Computed values

r2SCAN+U+rVV10 run on TlCrGe2Br8 (space group P-3) finished: size of the spin moment per chromium atom with spin-orbit interaction included = 2.88 μB, total spin moment (SOC included) = 3.00 μB per formula unit
r2SCAN+rVV10 run on trigonal ZnPuCl₆ (space group P3̄1m, #162) finished: size of the spin moment per plutonium atom with spin-orbit interaction included = 3.68 μB, total spin moment (SOC included) = 3.85 μB per formula unit
r2SCAN run on orthorhombic EuPdSn (space group Pnma, #62) finished: size of the spin moment per europium atom with spin-orbit interaction included = 6.73 μB
r2SCAN+U+rVV10 run on TlCoScCl6 (space group C2) finished: size of the spin moment per cobalt atom with spin-orbit interaction included = 2.67 μB
r2SCAN run on Sc6CrTe2 (space group P-62m) finished: size of the spin moment per chromium atom with spin-orbit interaction included = 2.99 μB
r2SCAN run on tetragonal La₄CoAu₃ (space group P4/mmm, #123) finished: size of the spin moment per cobalt atom with spin-orbit interaction included = 1.66 μB
r2SCAN run on rhombohedral Mn₂Pd₄GaSn (space group R3̄m, #166) finished: size of the spin moment per manganese atom with spin-orbit interaction included = 4.11 μB, total spin moment (SOC included) = 8.76 μB per formula unit
r2SCAN+U run on triclinic Li₄Cu₃Cr₃Te₂O₁₆ (space group P1, #1) finished: size of the spin moment per copper atom with spin-orbit interaction included = 0.68 μB, total spin moment (SOC included) = 3.00 μB per formula unit